Computed values

cubic Pt63Ba (Fm-3m, #225) / r²SCAN / mass per unit volume: 20.76 g/cc / decomposition energy ΔEd (compound minus competing phases): 79 meV atom⁻¹ / cohesion energy: 5.60 eV per atom / DOS(EF): 1.65 per eV per atom
NiAl2GeO6 (P-3m1) / r2SCAN+U / mass per unit volume: 4.81 g/cc / decomposition energy ΔEd (compound minus competing phases): 116 meV atom⁻¹
monoclinic Zn2GdLiN16H32Cl8 (P2/m, #10) / r2SCAN+rVV10 / mass per unit volume: 2.40 g/cc / decomposition energy ΔEd (compound minus competing phases): 151 meV atom⁻¹ / cohesion energy: 3.41 eV per atom
monoclinic ZnNi12O16H10F4 (C2/m, #12) / r2SCAN+U / mass per unit volume: 5.01 g/cc / decomposition energy ΔEd (compound minus competing phases): 19 meV atom⁻¹
trigonal Au2CoGe2 (P-3m1, #164) / r²SCAN / mass per unit volume: 12.63 g/cc / decomposition energy ΔEd (compound minus competing phases): 223 meV atom⁻¹ / cohesion energy: 3.66 eV per atom / DOS(EF): 0.47 per eV per atom
triclinic V2AgO6 (P-1, #2) / r2SCAN+U / mass per unit volume: 4.86 g/cc / decomposition energy ΔEd (compound minus competing phases): 7 meV atom⁻¹
RbKCu2Te2 (P2/m) / r²SCAN / mass per unit volume: 4.47 g/cc / decomposition energy ΔEd (compound minus competing phases): 10 meV atom⁻¹ / cohesion energy: 3.02 eV per atom
hexagonal Bi2SnRh3 (P6/mmm, #191) / r2SCAN+rVV10 / mass per unit volume: 11.34 g/cc / decomposition energy ΔEd (compound minus competing phases): 207 meV atom⁻¹ / cohesion energy: 4.45 eV per atom / DOS(EF): 0.62 per eV per atom
trigonal Mg2BiTe2 (P-3m1, #164) / r2SCAN+rVV10 / mass per unit volume: 5.03 g/cc / decomposition energy ΔEd (compound minus competing phases): 86 meV atom⁻¹ / cohesion energy: 2.96 eV per atom
ScTe (P-3m1) / r2SCAN+rVV10 / mass per unit volume: 5.69 g/cc / decomposition energy ΔEd (compound minus competing phases): 38 meV atom⁻¹ / cohesion energy: 4.68 eV per atom / DOS(EF): 0.69 per eV per atom [experimental value: ScTe (hexagonal, P63/mmc): density 5.65 g/cm³ (298 K)]
tetragonal VNb2C3 (P4/nmm, #129) / GGA-PBEsol / mass per unit volume: 7.29 g/cc / decomposition energy ΔEd (compound minus competing phases): 85 meV atom⁻¹ / DOS(EF): 0.44 per eV per atom
orthorhombic Fe11YSi (Pmma, #51) / r²SCAN / mass per unit volume: 7.03 g/cc / decomposition energy ΔEd (compound minus competing phases): 17 meV atom⁻¹ / cohesion energy: 4.75 eV per atom / DOS(EF): 0.74 per eV per atom
orthorhombic TcSrO3 / r²SCAN / mass per unit volume: 6.27 g/cc / decomposition energy ΔEd (compound minus competing phases): -61 meV atom⁻¹ / cohesion energy: 5.74 eV per atom
Pd8CuAg5Hg2 (I4/mmm) / r²SCAN / mass per unit volume: 11.98 g/cc / decomposition energy ΔEd (compound minus competing phases): 13 meV atom⁻¹ / cohesion energy: 3.37 eV per atom / DOS(EF): 0.21 per eV per atom
triclinic Bi7YO12 (P1, #1) / r²SCAN / mass per unit volume: 8.42 g/cc / decomposition energy ΔEd (compound minus competing phases): 49 meV atom⁻¹ / cohesion energy: 4.25 eV per atom
orthorhombic Na2GeO3 (Cmc21, #36) / r²SCAN / mass per unit volume: 3.37 g/cc / decomposition energy ΔEd (compound minus competing phases): -57 meV atom⁻¹ / cohesion energy: 4.36 eV per atom [experimental value: density 3.31 g/cm³ (295 K)]
triclinic WNb2Lu3O12 (P-1, #2) / r²SCAN / mass per unit volume: 8.22 g/cc / decomposition energy ΔEd (compound minus competing phases): 51 meV atom⁻¹ / cohesion energy: 7.00 eV per atom
rhombohedral Bi3Li4SbSe8 (R-3m, #166) / r²SCAN / mass per unit volume: 6.06 g/cc / decomposition energy ΔEd (compound minus competing phases): 6 meV atom⁻¹ / cohesion energy: 3.03 eV per atom
Pt4Sc3InO14 (R-3m) / r²SCAN / mass per unit volume: 8.59 g/cc / decomposition energy ΔEd (compound minus competing phases): 7 meV atom⁻¹ / cohesion energy: 5.43 eV per atom
LuMgAlSiO6 (Pc) / r²SCAN / mass per unit volume: 6.40 g/cc / decomposition energy ΔEd (compound minus competing phases): 128 meV atom⁻¹ / cohesion energy: 6.37 eV per atom
TiWC2 (R3m) / r²SCAN / mass per unit volume: 10.32 g/cc / decomposition energy ΔEd (compound minus competing phases): 38 meV atom⁻¹ / cohesion energy: 7.54 eV per atom / DOS(EF): 0.04 per eV per atom
hexagonal Ta8Cs3Te4Se6S6 (P-6m2, #187) / r²SCAN / mass per unit volume: 6.50 g/cc / decomposition energy ΔEd (compound minus competing phases): 5 meV atom⁻¹ / cohesion energy: 5.08 eV per atom / DOS(EF): 0.31 per eV per atom
CuMoO4 (P21/m) / r2SCAN+rVV10 / mass per unit volume: 4.84 g/cc / decomposition energy ΔEd (compound minus competing phases): 42 meV atom⁻¹ / cohesion energy: 5.24 eV per atom
trigonal GaNbGe (P3212, #153) / r2SCAN+rVV10 / mass per unit volume: 8.04 g/cc / cohesion energy: 4.94 eV per atom / DOS(EF): 0.402 per eV per atom
γ-MnO2 (C2/m, #12) / r2SCAN+U / mass per unit volume: 4.97 g/cc / decomposition energy ΔEd (compound minus competing phases): -68 meV atom⁻¹ [experimental value: MnO2 (phase not stated): density 5.08 g/cm³]
trigonal V4Al2O9 (P-3c1, #165) / r²SCAN / mass per unit volume: 4.70 g/cc / decomposition energy ΔEd (compound minus competing phases): 20 meV atom⁻¹ / cohesion energy: 6.27 eV per atom
monoclinic TaSbO5 (Cc, #9) / r²SCAN / mass per unit volume: 7.72 g/cc / decomposition energy ΔEd (compound minus competing phases): -18 meV atom⁻¹ / cohesion energy: 5.80 eV per atom
orthorhombic NbTlB2O6 (Pna21, #33) / r²SCAN / mass per unit volume: 5.03 g/cc / decomposition energy ΔEd (compound minus competing phases): -4 meV atom⁻¹ / cohesion energy: 6.27 eV per atom
trigonal Hg6Sc12B18O (P31m, #157), treated as non-magnetic / r²SCAN / mass per unit volume: 6.78 g/cc / cohesion energy: 5.28 eV per atom / DOS(EF): 0.329 per eV per atom
orthorhombic Re2Nb3TiB4 (Pmm2, #25) / r²SCAN / mass per unit volume: 10.25 g/cc / decomposition energy ΔEd (compound minus competing phases): 115 meV atom⁻¹ / cohesion energy: 7.06 eV per atom / DOS(EF): 0.46 per eV per atom
orthorhombic ordered Sn0.5Ge0.5Te (Pmn21, #31) / optB86b-vdW / mass per unit volume: 6.23 g/cc / decomposition energy ΔEd (compound minus competing phases): 44 meV atom⁻¹
monoclinic Al3CoO6 (Pc, #7) / r²SCAN / mass per unit volume: 4.61 g/cc / decomposition energy ΔEd (compound minus competing phases): 18 meV atom⁻¹ / cohesion energy: 6.05 eV per atom